Calculated properties

P on Si's site with added H near the interface of nitrided SiO2 on the polar faces of 4H-SiC, Si-face 4H-SiC(0001)/nitrided SiO₂ interface 1, 5.8 Å on the 4H-SiC side
functional: DFT-HSE06
remark: one site in one model; the passivant doesn't stay bonded at the defect; not checked against measurements
E_bind(H) w.r.t. H_i 4.9 Å into 4H-SiC, positive if bound, E_F at VBM(4H-SiC): -0.36 eV